First-principles data

| formula | space group | case | theory | remark | result |
|---|---|---|---|---|---|
| MgZnTe$_2$(100) surface | Pna2$_1$ | 11.4 Å thick film | HISS | - | ionization energy 6.32 eV |
| La$_2$Al$_2$Se(10$\bar{1}$1) surface | R$\bar{3}$m | 14.9 Å thick film | N12 | - | electron work function 2.37 eV |
| CaCuW$_2$O$_8$ | P$\bar{1}$ | neutral oxygen vacancy (site 3 of 4), calculated in a cell of 36 atoms | DFT (r2SCAN) | - | largest atomic shift in the host crystal 0.793 Å |
| Bi$_2$S$_2$Se | R$\bar{3}$m | - | MACE-MPA-0+D3(BJ) (machine-learned potential) | without LO-TO splitting | ω$_{max}$(Γ) 260 cm⁻¹ |
| Sc2AsS | R-3m | (11-20) surface, 3.7 Å film | hybrid DFT (HSE06) | - | calculated bandgap energy 0.00 eV |
| SrTeF$_6$(100) surface | C2/m | 8.9 Å thick film | hybrid DFT (HSE06) | - | calculated bandgap energy 6.43 eV |
| Y$_4$Rh$_3$Au | P4/mmm | neutral yttrium-on-rhodium antisite defect (site 2 of 2), calculated in a cell of 32 atoms | DFT (r2SCAN) | - | electronic density of states near the Fermi level (within about 0.4 eV) 0.587 states/eV per atom |
| BaFeCoP2 | I-4m2 | neutral Ba vacancy, 25-atom cell, from the pure elements | hybrid DFT (HSE06) | doubtful: it includes the strain energy of another functional's geometry | ΔE$_f$ 2.38 eV |
| SrYZn2Ga2 | P-3m1 | (11-20) surface, 4.4 Å film | HISS | doubtful | electronic density of states near the Fermi level (within about 0.2 eV) 0.493 states/eV per atom |
| PtPd$_5$Ag$_4$ | P4/mmm | - | EAM (force field) | - | stiffness matrix element C44 58.84 GPa; Voigt-Reuss-Hill Poisson ratio ν$_{VRH}$ 0.368; polycrystalline longitudinal sound velocity 4.119 km s⁻¹; isotropic aggregate V$_S$ 1.880 km s⁻¹; Θ$_D$ (elastic) 253.1 K |
| CsLi2Sb | Pmmn | (100) surface, 19.1 Å film | DFT (PBEsol) | - | ionization energy 3.46 eV |
| Pt4Zn3Ga | I4/mmm | - | hybrid DFT (HSE06) | - | calculated bandgap energy 0.00 eV |
| Yb$_5$Sn$_3$ | I4/mcm | neutral interstitial carbon atom, 32-atom supercell, Sn-rich conditions | DFT (PBEsol) | doubtful: it relaxed to a cell whose proportions differ from the given one's by over 8% | ΔE$_f$ 0.94 eV |
| LaCoSi$_3$ | I4mm | - | DFT (PBEsol) | - | electronic density of states near the Fermi level (within about 0.2 eV) 0.382 states/eV per atom |
| PdIn | Pm-3m | Mo substituting for In, 1 in 16 | DFT (r2SCAN) | - | a-axis length 3.264 Å; average bond length at the dopant site (8 nearest neighbors) 2.866 Å; per-atom volume change ΔV/V$_0$ -0.311 % |
| Nb4InSiC2 | P-6m2 | neutral Nb interstitial, 32-atom cell, from the pure elements | DFT (r2SCAN) | - | ΔE$_f$ 1.57 eV |
| V3Cr3Mn2 | Pmmm | neutral V vacancy (site 3 of 3), 32-atom cell | r2SCAN+rVV10 | - | electronic density of states near the Fermi level (within about 0.4 eV) 0.717 states/eV per atom |
| HgZnTe2 | C222 | neutral Te-on-Zn antisite (site 2 of 2), 24-atom cell, from the pure elements | DFT (r2SCAN) | - | ΔE$_f$ 2.56 eV |
| KNaZnO$_2$ | C2/c | - | DFT-LDA | - | calculated largest energy gap near the Fermi level 1.742 eV; calculated gap between the highest occupied and lowest unoccupied levels 1.742 eV |
| CsLiTlBi(11$\bar{2}$0) surface | R3m | 9.8 Å thick film | DFT (r2SCAN) | - | E$_{vac}$ − E$_{CBM}$ 2.53 eV |
| BaNi2P4 | I4/mmm | - | DFT-LDA | - | electronic density of states near the Fermi level (within about 0.4 eV) 0.386 states/eV per atom |
| Ga$_6$P$_3$As$_2$Sb | Pm | neutral phosphorus vacancy (site 2 of 3), 24-atom simulation cell, with respect to the elemental phases | DFT (PBEsol) | - | ΔE$_f$ 2.78 eV |
| Ni$_2$ZrGe$_2$(100) surface | P4/nmm | 7.6 Å thick film | hybrid DFT (HSE06) | - | electron work function 4.10 eV |
| CrAlF$_6$ | P$\bar{3}$1c | - | DD-r2SCANH | - | calculated largest energy gap near the Fermi level 9.507 eV; calculated gap between the highest occupied and lowest unoccupied levels 9.507 eV; maximum site-projected spin moment 2.624 μB |
| TiWCoPt | Pmmm | - | DFT (r2SCAN) | - | a-axis length 3.676 Å; lattice parameter b 3.865 Å; unit-cell edge length c 3.951 Å; density 14.37 g/cm³; ⟨d$_{NN}$⟩ 2.667 Å; mean bond length at the Pt site for 12-fold coordination 2.710 Å |
| RaPo3 | P4/mbm | - | DFT (PBEsol) | - | stiffness matrix element C13 23.01 GPa; stiffness matrix element C33 66.99 GPa; stiffness matrix element C44 26.06 GPa; Voigt-Reuss-Hill Poisson ratio ν$_{VRH}$ 0.250; polycrystalline longitudinal sound velocity 2.478 km s⁻¹; isotropic aggregate V$_S$ 1.431 km s⁻¹ |
| LaSc$_2$Ga$_4$(100) surface | Immm | 10.2 Å thick film | DFT (r2SCAN) | - | electron work function 3.78 eV |
| Sr$_4$Pt$_2$Au | R$\bar{3}$m | - | r2SCAN+rVV10 | - | calculated bandgap energy 0.00 eV |
| CaZnGa3 | I-4m2 | (100) surface, 8.3 Å film | HSE12 | - | electron work function 3.93 eV |
| BeTl$_2$SiTe$_4$ | - | (100) slab, film thickness ~8 Å, plane indexed on the ordered lattice, Se replacing the outermost Te atoms | BEEF-vdW | - | calculated minimum direct band gap 0.759 eV |
| HfCoGe$_2$ | P4/nmm | substitutional scandium on the hafnium site, 1/8 substitution | DFT (r2SCAN) | - | electronic density of states near the Fermi level (within about 0.4 eV) 0.467 states/eV per atom |
| PdIn$_2$(100) surface | I4/mcm | 13.1 Å thick film | r2SCAN+D3(BJ) | - | surface energy per unit area 1.15 J m⁻² |